First-principles data

DD-r2SCAN gives P at the Si position next to a C antisite on the Si site in 4H-silicon carbide (on the quasi-cubic site of Si and the quasi-cubic site of Si, net spin 0 μB at charge +1 and 1 μB at charge 0) (remark: one charge is never the lowest (negative U)) an E(+1/0) - E_VBM of 2.99 eV and an E_CBM - E(+1/0) of 0.51 eV.

r2SCAN+rVV10 with HSE06 band edges predicts that Rh at the Al position in tetragonal GaAlSb2 (P-4m2) (an ordered alloy) (remark: spin-orbit coupling matters here, and is left out; less sure for a partly filled d or f shell; a charge may not be stable) has an E(-1/-2) - E_VBM of 1.08 eV and an E_CBM - E(-1/-2) of 0.01 eV.

DD-RSH-CAM predicts that Cr on Si's site in Si2CN4 (Aea2) (remark: less sure for a partly filled d or f shell; the carriers may be the host's own; a charge may not be stable; this method missed its lab check) has an E(-1/-2) - E_VBM of 4.93 eV and an E_CBM - E(-1/-2) of 2.53 eV.

r2SCAN with HSE06 band edges gives Ni at an interstitial site in tetragonal InAlP2 (P-4m2) (remark: a lower state may be missing; less sure for a partly filled d or f shell) an E(+1/0) - E_VBM of 0.70 eV and an E_CBM - E(+1/0) of 1.57 eV.

DFT-HSE06 gives Pt on Zr's site in monoclinic ZrO2 (P21/c) (net spin 1 μB at charge -1 and 0 μB at charge -2, in a metastable form at charge -2) (remark: one charge is never the lowest (negative U)) an E(-1/-2) - E_VBM of 3.78 eV and an E_CBM - E(-1/-2) of 1.51 eV.

DFT-HSE06 gives Ni at the Ti position in anatase titania (I4_1/amd) (net spin 2 μB at charge +2 and 1 μB at charge +1) (remark: the same atoms are lower as another defect; the host itself traps this carrier about as well) an E(+2/+1) - E_VBM of 0.61 eV and an E_CBM - E(+2/+1) of 3.07 eV.

DFT-HSE06 gives Re at the Sr position in cubic STO (remark: spin-orbit coupling matters here, and is left out; less sure for a partly filled d or f shell; an unsure finite-size correction; the host's gap is unsure) an E(+5/+4) - E_VBM of 1.58 eV and an E_CBM - E(+5/+4) of 1.75 eV.

DD-RSH-CAM gives Pd at the Zn position in cubic MgZn7Se8 (F-43m) (an ordered alloy, on the 4b site with 4 Se neighbours at a mean 2.47 Å) (remark: less sure for a partly filled d or f shell) an E(+1/0) - E_VBM of 0.54 eV, an E_CBM - E(+1/0) of 2.66 eV, an E(0/-1) - E_VBM of 1.58 eV and an E_CBM - E(0/-1) of 1.62 eV.

DD-PBE0 on r2SCAN geometries predicts that an Cr atom dissolved interstitially in amorphous InGaZnO4 (mean over cells' lowest sites) (remark: not checked against measurements; a learned potential made the glass) has an E(+4/+3) - E_VBM of 1.14 eV.

DD-PBE0 on r2SCAN geometries predicts that an extra Ge atom in amorphous Ta3N5 (mean over cells' lowest sites) (remark: not checked against measurements; a learned potential made the glass; charge or spin leaves the guest in some cells; a charge between them is left out, as it didn't stay on the guest) has an E(+4/+2) - E_VBM of 1.46 eV.

DFT-HSE06 predicts that Sb on Mg's site in MgZnSe2 (P-4m2) (an ordered alloy) (remark: a charge may not be stable; the host's gap may be too narrow) has an E(+3/+2) - E_VBM of 0.15 eV and an E_CBM - E(+3/+2) of 2.79 eV.

DD-r2SCAN predicts that the N vacancy next to Hf at the Al position in aluminum nitride (AlN) (net spin 0 μB at charge +2 and 1 μB at charge +1) (remark: the pair isn't bound at some charges) has an E(+2/+1) - E_VBM of 3.29 eV and an E_CBM - E(+2/+1) of 3.35 eV.

DFT-HSE06 predicts that a substitutional Pt impurity next to a substitutional Ge impurity in silicon (Si) (net spin 1 μB at charge +1 and 0 μB at charge 0) (remark: the spin is unsure; the pair isn't bound at some charges) has an E(+1/0) - E_VBM of 0.37 eV and an E_CBM - E(+1/0) of 0.77 eV.

DFT-HSE06 predicts that Se at the F position in rhombohedral yttrium oxyfluoride (R-3m) (remark: an unsure finite-size correction; the host's gap may be too narrow; not checked against measurements) has an E(+5/+1) - E_VBM of 1.92 eV and an E_CBM - E(+5/+1) of 4.72 eV.

HISS predicts that the Ga vacancy in gallium(III) phosphide (GaP) (net spin 1 μB at charge -2 and 0 μB at charge -3) (remark: this method missed its lab check) has an E(-2/-3) - E_VBM of 1.41 eV and an E_CBM - E(-2/-3) of 1.14 eV.

DD-RSH-CAM gives Ru at an interstitial site in cubic GaAl3P4 (P-43m) (an ordered alloy) (remark: a lower state may be missing; less sure for a partly filled d or f shell; this method missed its lab check) an E(+2/+1) - E_VBM of 0.75 eV, an E_CBM - E(+2/+1) of 1.71 eV, an E(+1/0) - E_VBM of 1.28 eV and an E_CBM - E(+1/0) of 1.18 eV.

DFT-HSE06 predicts that Pd at an interstitial site in trigonal LN (remark: a lower state may be missing; less sure for a partly filled d or f shell; a charge may not be stable; the host's gap is unsure; the guest may have taken a host atom's site; this method missed its lab check) has an E(+1/0) - E_VBM of 3.67 eV and an E_CBM - E(+1/0) of 1.46 eV.

DFT-HSE06 gives Zr on Mg's site in MgO (Fm-3m) (net spin 1 μB at charge +1 and 2 μB at charge 0) an E(+1/0) - E_VBM of 5.87 eV and an E_CBM - E(+1/0) of 0.67 eV.

HSEsol gives Ge on Al's site next to Mg on Al's site in α-Al2O3 (R-3c) (in its lowest form at each charge) (remark: not checked against measurements) an E(+1/0) - E_VBM of 0.15 eV, a pressure coefficient of the energy separation from the VBM up to the (+1/0) level of -8 meV/GPa and a pressure coefficient of the energy separation from the (+1/0) level up to the CBM of 58 meV/GPa.

DFT-HSE06 gives Re on Al's site in YAG (Y3Al5O12) (Ia-3d) (on the 16a site with 6 O neighbours at a mean 1.92 Å) (remark: spin-orbit coupling matters here, and is left out; less sure for a partly filled d or f shell; a charge may not be stable; the host's gap may be too narrow) an E(0/-1) - E_VBM of 5.64 eV, an E_CBM - E(0/-1) of 0.65 eV, an E(-1/-2) - E_VBM of 5.69 eV and an E_CBM - E(-1/-2) of 0.60 eV.

HISS predicts that As at the In position in indium(III) phosphide (InP) (net spin 0 μB at charge +2 and 1 μB at charge +1) (remark: this method missed its lab check) has an E(+2/+1) - E_VBM of 0.85 eV and an E_CBM - E(+2/+1) of 0.88 eV.

DFT-HSE06 predicts that the Ga vacancy next to Ti at the Ga position in β-gallium(III) oxide (in its lowest form at each charge) (remark: its two charges lie on unlike sites or axes; not checked against measurements) has an E(0/-2) - E_VBM of 1.69 eV, a pressure coefficient of the energy separation from the VBM up to the (0/-2) level of 19 meV/GPa and a pressure coefficient of the energy separation from the (0/-2) level up to the CBM of 27 meV/GPa.

r2SCAN with HSE06 band edges gives Fe at an interstitial site in HZO (HfZrO4) (P2_1) (an ordered alloy) (remark: a lower state may be missing; less sure for a partly filled d or f shell; a charge may not be stable; the host's gap may be too narrow) an E(+1/0) - E_VBM of 4.17 eV, an E_CBM - E(+1/0) of 1.54 eV, an E(0/-1) - E_VBM of 4.28 eV and an E_CBM - E(0/-1) of 1.42 eV.

DFT-r2SCAN predicts that P on Se's site in zinc-blende ZnSe (F-43m) (net spin 1 μB at charge 0 and 0 μB at charge -1) (remark: depends on the cell's size; this method missed its lab check) has an E(0/-1) - E_VBM of 0.17 eV and an E_CBM - E(0/-1) of 1.70 eV. When ZnSe (F-43m) is measured, the defect level above the valence band is 87 meV (for P, acceptor, Se site, approximate) and the defect level above the valence band is 0.68 eV (for P, acceptor).